Calculated properties

monoclinic Mo₄SeTe₇ (space group Pm, #6)
functional: SCAN
remark: doubtful
electron effective mass: 0.51 m_e

orthorhombic GaAl₂As₃ (space group Imm2, #44)
functional: DFT-LDA
remark: doubtful
electron effective mass: 0.32 m_e

MgSc2GeO6 (space group P21/c), at 5 GPa
functional: GGA-PBEsol
electron effective mass: 1.61 m_e

orthorhombic hafnium titanate (space group Pmc2₁, #26)
functional: GGA-PBEsol
electron effective mass: 1.59 m_e

HfSiO4 (space group Ima2), -0.5% uniaxial strain along [100]
functional: GGA-PBE
electron effective mass: 0.81 m_e

cubic MgZnSc₄O₈ (space group F-43m, #216)
functional: GGA-PBEsol
electron effective mass: 0.55 m_e

tetragonal Pb₂ZrHfO₆ (space group P4mm, #99)
functional: RPBE
electron effective mass: 0.34 m_e

double perovskite tricalcium tungstate, under biaxial strain of +1.6% in the (001) plane, other dimensions fixed
functional: GGA-PBE
electron effective mass: 1.14 m_e

α-quartz germanium(IV) oxide, (0001) plane strained biaxially by +1%
functional: revPBE
electron effective mass: 0.43 m_e

tetragonal Sr₂ZrPbO₆ (space group P4/mmm, #123)
functional: GGA-PBEsol
electron effective mass: 0.23 m_e

tetragonal gallium(III) phosphate (space group I-4, #82)
functional: r2SCAN meta-GGA
electron effective mass: 0.55 m_e

Sn₆MgZnO₈, atomically thin sheet, +4% in-plane biaxial strain
functional: GGA-PBEsol
electron effective mass: 0.46 m_e

trigonal Al₅InAs₆ (space group P31m, #157)
functional: GGA-PBEsol
remark: doubtful
electron effective mass: 0.13 m_e

ilmenite magnesium metastannate
functional: MS2
electron effective mass: 0.29 m_e

monoclinic CdZn₃S₃Se (space group Cm, #8)
functional: GGA-PBE
electron effective mass: 0.14 m_e

WMoSe3Te (space group P3m1), -2.25% uniaxial strain along [11-20]
functional: DFT-LDA
remark: doubtful
electron effective mass: 0.50 m_e

trigonal Cd₆S₅Se (space group P3m1, #156)
functional: DFT-LDA
electron effective mass: 0.09 m_e

trigonal H₂Sb₂TiO₆ (space group P-3m1, #164)
functional: PBE+D3(BJ)
remark: doubtful
electron effective mass: 0.56 m_e

rhombohedral MgZnO₂ (space group R-3m, #166), (0001) plane strained biaxially by +1%
functional: RPBE
electron effective mass: 0.25 m_e

rhombohedral In₂GaAlO₆ (space group R3, #146)
functional: GGA-PBE
electron effective mass: 0.20 m_e

tetragonal potassium tetrafluoroindate (space group I-4m2, #119)
functional: r2SCAN meta-GGA
electron effective mass: 0.72 m_e

tetragonal HfZrGe₂O₈ (space group I-4, #82), (100) plane strained biaxially by +2.25%
functional: GGA-PBEsol
electron effective mass: 0.77 m_e

trigonal Sc₂GeSb₂Se₇ (space group P-3m1, #164), (0001) plane strained biaxially by -1.5%
functional: rev-vdW-DF2
electron effective mass: 0.75 m_e

BiSbSTe2 (space group R3m), +2% biaxial strain in the (0001) plane
functional: PBE+D3(BJ)
electron effective mass: 0.17 m_e

tetragonal Ba₂TiSnO₆ (space group P4/mmm, #123)
functional: GGA-PBE
electron effective mass: 0.39 m_e

tetragonal Ba₄CaO₅ (space group I4/mmm, #139)
functional: GGA-PBE
electron effective mass: 0.52 m_e

orthorhombic Sc₂AlN₃ (space group Immm, #71)
functional: RPBE
remark: doubtful
electron effective mass: 0.33 m_e

hexagonal Mg₂Hf₃O₈ (space group P6₃mc, #186)
functional: GGA-PBE
electron effective mass: 1.55 m_e

Al2InGaO6 (space group R3), +1.6% uniaxial strain along [11-20]
functional: GLLB-SC
electron effective mass: 0.36 m_e

GeBi3SbTe7 (space group P3m1), at 2 GPa
functional: LDA (VWN)
remark: doubtful: the gap is so narrow that the bands may be inverted
electron effective mass: 0.09 m_e

scheelite-type NaO4I (space group I41/a), +3% biaxial strain in the (001) plane, other dimensions held
functional: DFT-LDA
electron effective mass: 0.54 m_e

Sr2OCl2 (space group Cmmm), on the lattice of Ba2OCl2
functional: GGA-PBEsol
electron effective mass: 0.40 m_e